Computed values

amorphous InGaZnO4 cooled from the melt at 3 K/ps, O atom (bonded to 1 In and 4 Zn; 3.44 Å from the defect) at an O vacancy holding one H (charge +1; as H on metal; the missing O was bonded to 2 In and 1 Zn; nearest metals Zn at 1.8 Å, In at 2.1 Å, In at 2.1 Å, Ga at 3.3 Å and Zn at 3.5 Å)
functional: r²SCAN
remark: such values missed their lab check; a learned potential made the glass
nuclear quadrupole coupling constant C_Q of ¹⁷O: -2.33 MHz
electric field gradient asymmetry parameter: 0.69

diamond cubic Si (space group Fd-3m), Ru on Si's site, neutral
functional: HSE06 (partly with r2SCAN force constants) + T-matrix
remark: not checked against measurements; from a small supercell, whose images affect the defect strongly
phonon frequency at the scattering resonance: 2.7 THz

ruthenium thermal ALD on the Ru(0001) surface by alternating Ru(CO)5 and N2O pulses, doses: 10 Pa for 2 s then 100 Pa for 10 s, with 5 s purges
functional: a mean-field microkinetic model on rev-vdW-DF2 (worse than guessing on published processes)
remark: this model missed its lab check; the model has no sink for the precursor's carbon, so any that stays limits growth; rests on which adsorbates are assumed to crowd each other; the precursor may go on decomposing, so the real window may end far lower; the film may be impure
lower bound of the atomic layer deposition temperature window, scanned over 50–400 °C: 50 °C

α-quartz SiO2 (space group P3221), As on Si's site next to interstitial F, charge -1, spin 1/2, about C1 symmetry, nucleus: Si with 4 O at 1.60 to 1.63 Å, 3.07 Å from the atom with the most spin
functional: DD-PBE0 on HSE06 geometries
remark: this charge is never the stable one; the isotropic part lacks core polarization
²⁹Si Fermi contact term: -5.85 MHz
anisotropic ²⁹Si hyperfine constant b (A∥ = a + 2b): -1.76 MHz